crystal & symmetry & method & DOS within ~0.2 eV of E$_F$ [states/eV per atom] & mean Fermi velocity ⟨v$_F$⟩ [10⁵ m/s] \\
\hline
BaCa2Mg & P4/mmm & r²SCAN+SOC & 1.248 & 2.854 \\